Simulation summary

Compound; Space group; Case; Theory; Remark; Result
amorphous InGaZnO4 (a-InGaZnO4); -; "O atom (of a hydroxyl; neighbours Ga at 1.90 Å (which has 4 O), In at 2.17 Å (5 O); H at 0.981 Å; 0.98 Å from the defect) at interstitial H (charge +1; as a hydroxyl; nearest metals Ga at 2.5 Å, Ga at 2.6 Å, In at 2.6 Å, Ga at 2.9 Å and Zn at 3.1 Å)"; r²SCAN; "such values missed their lab check; a learned potential made the glass"; "¹⁷O quadrupole coupling constant (C_Q) 7.81 MHz; electric-field-gradient (EFG) asymmetry η 0.53"
reaction intermediate of HfF4 + AlH(CH3)2 → HfHF3 + Al(CH3)2F (ligand exchange, gas phase); -; spin multiplicity 1, containing both the breaking and the forming bonds; ωB97X-D3(BJ); -; "separation of the aluminum and fluorine atoms between which the reaction forms a bond 1.83 Å; MBO(Al–F) for the bond formed during the reaction 0.57"
anion fragmentation (AsO(OH)⁻ → AsO + OH⁻, gas phase); -; -; ωB97M-V//ωB97X-D3(BJ); not checked against measurements; D(0 K) 3.13 eV
non-crystalline Ta2O5; -; reaction Ta-O + HF → Ta-F + H-O of one molecule with one Ta-O bond, on average for 2 bonds taken as representative; r²SCAN on r²SCAN+rVV10 geometries; "barely checked against measurements; a learned potential made the glass; probably about 0.2 eV too low, to judge by coupled cluster on molecules; the search is unsure in glasses with a metal; many such bonds gave no path; the molecule may have easier ways to react; at some sites the attacked bond doesn't fully break; at some sites a higher saddle may lie on the way"; ΔE‡ (relative to the separated gas molecule and glass) 1.52 eV
aqueous half-reaction [Co(C2H3N3)(H2O)5]³⁺ + e⁻ ⇌ [Co(C2H3N3)(H2O)5]²⁺; -; ligand, in any protonation state: 1,2,4-triazole; PBE0-D3(BJ)/SMD//B3LYP-D4 with 12 explicit outer waters; the method's mean absolute error on like measurements is 0.19 V; standard electrode potential vs SHE 1.83 V
AlN; P63mc; Mg substituting for Al at a mixed (a+c) threading dislocation, 1/3⟨11-23⟩(1-100) slip system, dislocation line along [0001], lowest-energy core configuration found, 1 defect per 10.0 Å of dislocation length; HSE06 on r²SCAN geometries; "the same calculation in r2SCAN missed its lab check in Si; may not be converged with the cell's size"; segregation energy to the dislocation for charge state -1, sign chosen so that positive means attraction 1.24 eV
electron-impact ion-pair formation from gas-phase TeO2F2 giving rearranged TeO2F⁺ and F⁻; -; -; B2GP-PLYP-D3(BJ)//ωB97X-D3(BJ); not checked against measurements; thermochemical reaction threshold ΔE(0 K) 10.05 eV
dissociation of cyclo[CH(SiCl3)CHCHCHCH]* into cyclo[CH(SiCl2)CHCHCHCH]* and Cl* on the Ni-terminated (100) slab of δ-Ni2Si (b < a < c); -; -; harmonic transition-state theory on rev-vdW-DF2; "this method missed its lab check on barriers; the barrier may be too low, as DFT didn't follow the whole path"; "decadic logarithm of the forward rate coefficient in s⁻¹ at 200 °C 0.3; decadic logarithm of the forward rate coefficient in s⁻¹ at 300 °C 2.5; decadic logarithm of the forward rate coefficient in s⁻¹ at 400 °C 4.1; log₁₀(k_−1/s⁻¹), reverse step, per site with θ = 1 for each reacting adsorbate, T = 300 °C -7.7; log10 of the reactive sticking probability at 300 °C 0.0"
Mg-doped polar orthorhombic Hf0.5Zr0.5O2 (Pca2₁) with Mg on 3.12% of cation sites and charge-compensating vacancies on 1.56% of O sites; -; (111) epitaxial film, -1% biaxial strain, alloy modeled by one Zr16Hf15MgO63 SQS; r²SCAN+rVV10; -; "cell volume normalized per cation site 33.16 Å³; mean polar displacement of the anions from their fluorite sites 0.278 Å; average biaxial film stress σf (compressive negative) -3.5 GPa"
D513 Ni2Al3(11-20) / 7.4 Cl atoms per nm² / D513 Ni2Al3(11-20) junction; -; bottom-up layer sequence, 0° between close-packed rows; r²SCAN + Landauer transport; "this method missed its lab check on sharp joins of pure metals; an idealized interface; a lower structure may exist"; "area-specific resistance 3.96 fΩ m²; mean electron reflection probability 69.1 %; areal Landauer conductance 0.1744 ×10¹⁵ S/m²"
complexation equilibrium [Zn(H2O)6]²⁺ + C5H8NO2⁻ ⇌ [Zn(C5H8NO2)(H2O)4]⁺ + 2 H2O in water; -; ligand, in any protonation state: L-prolinate; PBE0-D3(BJ)/SMD//B3LYP-D4 with 12 explicit outer waters; "the same calculation in ωB97M-V/SMD missed its lab check; the method's mean absolute error on like measurements is 2.2 log units"; lg K for complex formation at 25 °C 9.0
W; Im-3m; under uniaxial tension along [211], all other stress components relaxed; r²SCAN; not checked against measurements; nominal tensile strain at the stress maximum 16.2 %